compound  space group  system  functional  remark  result
NH2 adsorbed on C2H5-precovered Ru(0001) with 5.9 C2H5 per nm²  -  1.02 nm² of surface per periodic cell  r2SCAN+rVV10//rev-vdW-DF2  the same calculation in rev-vdW-DF2 missed its lab check on clean surfaces  energy of formation from NH3(g) and H2(g) -0.08 eV; ΔE_ads relative to the clean surface (positive = weaker adsorption) 0.74 eV
amorphous gallium zinc oxide with an atomic Ga:Zn ratio of 2:1  -  O atom (bonded to 1 Ga and 2 Zn; 3.02 Å from the defect) at an O vacancy (charge +2; the missing O was bonded to 3 Ga and 1 Zn; nearest metals Ga at 2.4 Å, Ga at 2.4 Å, Ga at 2.5 Å, Zn at 2.7 Å and Zn at 3.0 Å)  DFT (r2SCAN)  not checked against measurements; a learned potential made the glass; includes a lasting rearrangement of the glass; without the cell's charged background, about 0.2 eV higher per unit of positive charge; with the core hole its sign may differ  ΔEB(O 1s, initial state) with respect to the pristine-film O average -0.28 eV; initial-state ΔBE(O 1s) vs. the same atom without the defect 0.11 eV
MgO  Fm-3m, No. 225  (Sc(Mg) + F(O)) complex, defect charge +1, electron spin 1/2, point symmetry close to C_2v  DD-PBE0 on HSE06 geometries  -  net unpaired spin on all fluorine atoms combined 0.04 electrons; net unpaired spin on all magnesium atoms combined 0.05 electrons; net unpaired spin on all oxygen atoms combined 0.14 electrons; net unpaired spin on all scandium atoms combined 0.77 electrons
clean (10-10) face of AlN  -  reaction Ga(C2H5)3(g) → Ga(C2H5)2* + C2H5* (dissociative adsorption; Ga(C2H5)2 goes to the N atom and C2H5 to the Al atom) at two top atoms that face each other across a trough (bare Al and bare N), cell cross-section 1.23 nm² parallel to the surface  r2SCAN+rVV10  -  R(Ga-N) in the transition-state geometry, new bond 2.06 Å; R(C-Al) in the transition-state geometry, new bond 2.17 Å; d(Ga–C) at the TS (bond cleaved) 2.18 Å; lower bound on ν‡ (imaginary mode, absolute value) 462 cm^-1
the reaction SiH3N(CH3)2* → N(CH3)2* + SiH3* on Si-terminated TaSi2(10-12) precovered with 15.7 F per nm²  -  1.53 nm² cell  r2SCAN+rVV10//rev-vdW-DF2  the same calculation in rev-vdW-DF2 missed its lab check on clean surfaces' barriers; the surface itself rearranges; the layer rearranges into a lower form than its reference; it may split as it lands; the layer has a lower arrangement that the search missed; the barrier may be too high, as the path starts above the reactants' lowest state; counts from the reactant's rearranged layer; the top may be too high, as its layer is in a higher form than the reactant's; the search may have missed a lower arrangement of the layer; may include a further rebuilding of the surface; only an estimate, as no saddle converged  intrinsic activation energy of the surface step, from the adsorbed reactant 1.97 eV
carbon at the coherent interface between copper (111) and bilayer hexagonal BN  -  area per solute 0.66 nm², supercell with 1:1 surface cells, rotation angle 0°, in-plane strains in BN of 0.7% and 0.7%  r2SCAN+rVV10  the same calculation in r2SCAN missed its lab check; an idealized interface, with no sites tried inside the BN; includes a transfer of charge that parted faces wouldn't have  free-surface minus interface segregation energy per solute atom (Rice-Wang, negative = embrittling), with the solute on the BN fracture surface 4.23 eV; segregation-induced change in W_sep per unit area (solute staying on the BN fracture surface) 1.03 J/m^2
fully OH-capped 4H-SiC(0001) surface, one OH per topmost Si  -  ordered monolayer of the aminosilane C15H35NOSi (O-H* + R-SiMe2(NMe2) → O-SiMe2R* + HNMe2, R = 11-hydroxyundecyl)  BEEF-vdW on rev-vdW-DF2 geometries  this kind of calculation missed its lab check; on the hexagonally stacked one of this polytype's two terraces; at one density or more, the reference surface relaxed to a lower form  packing density with the lowest energy per molecule among 2.04, 2.44 and 3.05 2.04 molecules/nm²
wurtzite GaN  P6_3mc, No. 186  (S(N) + Mg(Ga)) complex, charge state 0  DFT (r2SCAN)  -  ⟨q_Bader⟩ over 3 N atoms at 2.4 Å from the defect centre -1.73 e; ⟨q_Bader⟩ over 3 Ga atoms at 2.9 Å from the defect centre 1.55 e; ⟨q_Bader⟩ over 4 Ga atoms at 3.3 Å from the defect centre 1.62 e; ⟨q_Bader⟩ over 3 Ga atoms at 3.8 Å from the defect centre 1.60 e; Q_N (Bader, single atom at r = 3.9 Å from the defect centre) -1.65 e; Q_Ga (Bader, single atom at r = 4.5 Å from the defect centre) 1.63 e
exchange reaction TiH3Cl(g) + AlH3(g) → TiH4(g) + AlH2Cl(g)  -  -  ωB97X-D3(BJ)  -  298 K reaction entropy at 1 bar -1.7 J/(mol K); zero-point energy correction to the reaction enthalpy -0.9 kJ/mol
C₃≡Si• centre near the nitrided SiO2/4H-SiC interfaces on the polar faces  -  0.7 Å into the 4H-SiC from interface 1, the Si face, (0001), of 4H-SiC against nitrided SiO2, total charge -1, reaction: Si-H + H in a bond of the channel → bare Si + H2  HISS  one path at one site in one model; the bonds that change differ from those named; only one step of a longer route, starting from an intermediate; the same calculation in HSE06 missed its lab check  energy of the initial state relative to the neutral dangling bond alone, H2 in the gas and an electron at the conduction edge of 4H-SiC -0.89 eV; energy of the transition state relative to the neutral dangling bond alone, H2 in the gas and an electron at the conduction edge of 4H-SiC 0.77 eV; energy of the final state relative to the neutral dangling bond alone, H2 in the gas and an electron at the conduction edge of 4H-SiC -0.09 eV
the reaction Ir(C2H4)2(Cp)* + H* → Ir(C2H4)2* + CpH* on Ir(211)  -  -  harmonic transition-state theory on RPBE//rev-vdW-DF2  a lower path, on which other bonds change too, may exist; the path's real top is probably higher; only an estimate, as no saddle converged  log10 of the reverse reaction rate per site in s⁻¹ at unit coverages and 300 °C -7.6
neutral Si–Ge bond hydrolysis in SiH2(GeH3)–GeH3 (SiGe cluster model) in water  -  no-adduct direct mechanism, +1 explicit H2O, neat water  ωB97M-V/SMD//B3LYP-D4  this method missed its lab check  G(reactant complex) − G(separated reactants) at 25 °C 21.5 kJ/mol; ΔGTS vs. isolated reactants (Si–O formation + Si–Ge scission + H transfer, T = 25 °C) 142.5 kJ/mol; ΔG of the product complex vs. separated reactants (25 °C) -33.2 kJ/mol
reactant adduct in the vapor-phase protolysis step WO(NH2)Cl3 + NH3 → WO(NH2)2Cl2 + HCl  -  singlet spin state  ωB97X-D3(BJ)  -  H–Cl separation for the bond created by the reaction 2.68 Å; Mayer bond index of the H-Cl bond that the reaction creates 0.02
amorphous phase of In-Ga-Zn-O with 1:4:1 cation stoichiometry  -  H that isn't a hydroxyl's at an O vacancy holding one H (charge 0; with one electron trapped on metals)  LAK on r2SCAN geometries  not checked against measurements; a learned potential made the glass; such forms are almost never the stable ones; most sites may ionize in a larger cell; some sites aren't minima in HSE06; some sites have a separate and much higher structure than the next lower charge's  mean isotropic hyperfine coupling constant of ¹H over the 3 sites bonded to 1 In and 1 Ga 50 MHz
DEZ precursor on the otherwise clean RuO2(110) surface  -  coverage 0.85 per nm², reacted: split into ZnC2H5 (on O) and C2H5 (on O), 1 Zn-C bond opened  rev-vdW-DF2  the same calculation in r2SCAN+rVV10 missed its lab check; other products may be lower  reactive adsorption energy relative to the gas-phase molecule (negative = exothermic) -2.97 eV
Ruddlesden-Popper phase Sr5Ti4O13 with 1 Hf substituted for Ti in a cell of 2 formula units  -  stress-free, space group C2, the ideal Ruddlesden-Popper cell's axes a ≤ b, single domain at 0 K and fixed strain  DFT (LDA)  the same calculation in r2SCAN+rVV10 missed its lab check; a very soft mode makes the permittivity uncertain along one axis; functionals disagree on whether it's polar  min. principal dielectric constant (static) 47.1; middle principal value of the diagonalised static permittivity tensor 220; largest eigenvalue of the static dielectric tensor 231